WMo3S8 (No. 194) by rev-vdW-DF2 -> ΔE_f -1.09 eV atom⁻¹
Hf2ZrWSi4 (Pmm2) by DFT (PBEsol) -> ΔE_f -0.40 eV atom⁻¹
Hf3Zr3CN5 (No. 10) by DFT (PBEsol) -> ΔE_f -1.83 eV atom⁻¹
Pt2PdRuSi4 (No. 6) by revPBE -> ΔE_f -0.62 eV atom⁻¹
RuNiCu (No. 107) by DFT (PBE) -> ΔE_f 0.17 eV atom⁻¹
SnZrO3 (No. 160) by SevenNet-l3i5 (machine-learned potential) -> ΔE_f -2.42 eV atom⁻¹
Ge4Se3Te (No. 6) by vdW-DF-cx -> ΔE_f -0.23 eV atom⁻¹
HfTaO4 (No. 14) by DFT (PBE) -> ΔE_f -3.00 eV atom⁻¹
Mg2GaIn3O8 (No. 166) by DFT (r2SCAN) -> ΔE_f -2.20 eV atom⁻¹
Sr2FeOsO6 (I4/mmm) by PBE+U -> ΔE_f -2.33 eV atom⁻¹
InB5N6 (No. 189) by DFT (LDA) (remark: doubtful: it includes the strain energy of another functional's geometry) -> ΔE_f -0.97 eV atom⁻¹
WNbAl6 (No. 12) by DFT (LDA) (remark: doubtful: it includes the strain energy of another functional's geometry) -> ΔE_f -0.28 eV atom⁻¹
Sr2TiZrO6 (No. 123) by SevenNet-l3i5 (machine-learned potential) -> ΔE_f -3.15 eV atom⁻¹
NaNbO3 (R3c) by DFT (PBE) (remark: doubtful: it includes the strain energy of another functional's geometry) -> ΔE_f -2.49 eV atom⁻¹; vs experimental value: NaNbO3 (rhombic, Pbcm): formation enthalpy -1325 kJ/mol (298 K)
ZrWS4 (Pc) by DFT (PBE) -> ΔE_f -0.81 eV atom⁻¹
PrNi6Zn6 (No. 71) by DFT (PBE) -> ΔE_f -0.28 eV atom⁻¹
V5Fe4Zn3O16 (No. 115) by PBE+U -> ΔE_f -2.06 eV atom⁻¹
SiO2 (I41/amd) by DFT (r2SCAN) -> ΔE_f -2.85 eV atom⁻¹; vs experimental value: SiO2 (low quartz (α-quartz), P3121): formation enthalpy -910.9 kJ/mol (298 K)
TiNbN2 (No. 123) by LAK (remark: doubtful: it includes the strain energy of another functional's geometry) -> ΔE_f -1.29 eV atom⁻¹
VPtNi (No. 47) by DFT (PBEsol) -> ΔE_f -0.45 eV atom⁻¹
Ti4GeSi3 (No. 146) by DFT (LDA) -> ΔE_f -0.58 eV atom⁻¹
MnNi3Cr8O16 (No. 25) by PBE+U -> ΔE_f -2.12 eV atom⁻¹
W2MoO9 (No. 164) by SCAN (remark: doubtful: it includes the strain energy of another functional's geometry) -> ΔE_f -2.15 eV atom⁻¹
LaTe2 (Pmmn) by SevenNet-0 (machine-learned potential) (remark: doubtful: it includes the strain energy of another functional's geometry) -> ΔE_f -1.44 eV atom⁻¹
BaNbMnP2 (No. 119) by SevenNet-0 (machine-learned potential) -> ΔE_f -0.74 eV atom⁻¹
NaSeH (No. 57) by SevenNet-l3i5 (machine-learned potential) -> ΔE_f -0.55 eV atom⁻¹; vs experimental value: NaSeH (phase not stated): formation enthalpy -27.8 kcal/mol (298 K)
PdAg7 (No. 25) by PET-OMAD-S (machine-learned potential) -> ΔE_f -0.01 eV atom⁻¹
Cs6Fe2O5 (No. 12) by PBE+U -> ΔE_f -1.43 eV atom⁻¹
GeSb2SeTe3 (No. 44) by TPSS (remark: doubtful: it includes the strain energy of another functional's geometry) -> ΔE_f -0.05 eV atom⁻¹
GeSi3O8 (No. 5) by RPBE (remark: doubtful: it includes the strain energy of another functional's geometry) -> ΔE_f -2.36 eV atom⁻¹
TiVO4 (No. 14) by DFT (LDA) -> ΔE_f -3.08 eV atom⁻¹
Ag3Bi (No. 221) by revPBE (remark: doubtful: it includes the strain energy of another functional's geometry) -> ΔE_f 0.16 eV atom⁻¹